Computed values

F-43m SiGe(110) on I-42d CuInS2(110)
functional: r2SCAN+rVV10 with HSE06 band edges
remark: not checked against measurements
barrier height for holes going from SiGe to CuInS2: 0.92 eV
barrier height for electrons going from CuInS2 to SiGe: 0.74 eV

TiSi2/Si(111) interface, with Mo segregation
functional: DFT-r2SCAN
interface energy E_int: 1.04 J/m²